{"formula": "monoclinic Se1 Te2", "sg": "C2", "case": "Bi_Se, site fraction 1/8", "xc": "PBEsol", "substitution energy [eV]": 0.25}
{"formula": "orthorhombic As1 Nb2 P1", "sg": "Imm2", "xc": "PBE", "lattice constant a [Å]": 3.385, "lattice constant b [Å]": 3.430, "lattice constant c [Å]": 11.59, "density [g/cm³]": 7.197, "mean distance to the nearest neighbour [Å]": 2.565, "shortest distance between two atoms [Å]": 2.537}